Simulation summary

The etch step (*O)2SiF2 + HF(g) → (*O)SiF3 + *OH (HF breaking the Si-O back bond; once the site has reacted with 2 HF) on bare α-quartz SiO2(0001) reconstructed into surface Si–O–Si bridges (1.44 nm² slab model) was studied in r²SCAN+rVV10, where its Δμ_⊥ per cell (initial surface → TS, outward positive) equals -0.32 e Å and its change Δp in the outward component of the cell's electric dipole moment from the starting surface to the final state with products adsorbed equals 0.07 e Å.
Within r²SCAN+rVV10, the etch step (*Cl)3(*O)(*OH)ZrCl → the surface without it + ZrCl4(g) (ZrCl4 leaving; once the site has reacted with 4 HCl) on bare (001) surface of monoclinic ZrO2 (1.07 nm² slab model) (remark: the surface is metastable, as it has a lower form) is found to have an outward surface dipole change per cell from before to after the step, with any gas-phase product removed of 0.84 e Å.
Within r²SCAN+rVV10, the reaction O-H* + O-Mg(EtCp)* → (O)2Mg* + EtCpH (later ligand exchange; following O-H* + Mg(EtCp)2 → O-Mg(EtCp)* + EtCpH; the grafted Mg is bonded to one O and two OH of the surface) on hydroxylated MgO(111), with 13.1 bridging OH per nm² (lateral cell size 0.91 nm²) is found to have an outward dipole moment change Δμ per cell after the reaction step, relative to the surface before it, excluding any gas-phase product of 0.82 e Å.
The etch step (*Ge)(*GeH)GeF2 → the surface without it + GeF2(g) (GeF2 leaving; once the site has reacted with 1 HF) on (110)-oriented germanium in which every top surface atom carries one H atom (1.36 nm² slab model) was studied in r²SCAN+rVV10, where its Δμ_⊥ per cell (initial surface → TS, outward positive) equals -0.29 e Å and its outward surface dipole change per cell from before to after the step, with any gas-phase product removed equals 0.20 e Å.
The etch step H(g) → H (on the site's neighbour Ge), with the surface's Si-Ge parted (the first reaction of H• near the Si-Ge back bond of (*Ge)2SiCl2; once the site has reacted with 1 Cl2) on Si0.5Ge0.5(100)(2×1) with two Cl per dimer (one on each atom) (near the site: one Ge that starts bonded to Si at 2.37, Si at 2.39, Si at 2.42 and Ge at 2.47 Å, 1.22 nm² cell) was studied in r²SCAN+rVV10 (remark: includes the strain of a crowded layer; one random arrangement of the alloy), where its change Δp in the outward component of the cell's electric dipole moment from the starting surface to the final state with products adsorbed equals -0.01 e Å.
Within r²SCAN+rVV10, the reaction O-H* + SiH3Me → O-SiH2Me* + H2 (first ligand exchange) on (-111) surface of monoclinic HfO2, hydroxylated with 2.3 terminal and 2.3 bridging OH per nm² (lateral cell size 1.31 nm²) is found to have an outward dipole moment change Δμ per cell after the reaction step, relative to the surface before it, excluding any gas-phase product of 0.05 e Å.
The reaction AlMe2* → AlMe* + Me* (further dissociation; following AlMe3 → AlMe2* + Me*; the grafted Al is bonded to three N and one Si of the surface) on bare β-Si3N4(0001) (1.50 nm² cell) was studied in r²SCAN+rVV10 (remark: a ligand had already left the adsorbed group, unlike in the equation; the starting fragment isn't quite the equation's), where its surface-normal dipole change per cell (outward positive), from the surface before the step to the adsorbed products equals 0.25 e Å.
The reaction Si2H6(g) → SiH3* + SiH3* (dissociative adsorption; SiH3 goes to the Al atom and SiH3 to the As atom) at two bonded surface atoms (bare Al and bare As) on bare AlAs (110) surface (lateral cell size 1.36 nm²) was studied in r²SCAN+rVV10, where its Δμ_⊥ per cell (TS minus unreacted surface, positive toward vacuum) equals -0.06 e Å and its surface-normal dipole change per cell (outward positive), from the surface before the step to the adsorbed products equals -0.03 e Å.
Within r²SCAN+rVV10, the etch step (*NH)(*O)SiF2 + HF(g) → (*NH)SiF3 + *OH (HF breaking the Si-O back bond, with a neighbouring group of the surface as the proton's relay; once the site has reacted with 1 HF) on amorphous Si2N2O with 1.7 NH2, 3.4 OH and 3.4 NH per nm² (at the Si that starts bonded to F at 1.58, F at 1.60, O at 1.62 and N at 1.68 Å, whose 1.62 Å bond breaks, 1.18 nm² cell) (remark: its edge-sharing tetrahedra may be unusually reactive; one patch of a glass that a learned potential made; one site of one small amorphous model; the surface is metastable, as it has a lower form) is found to have a change Δp in the outward component of the cell's electric dipole moment from the starting surface to the final state with products adsorbed of 0.05 e Å.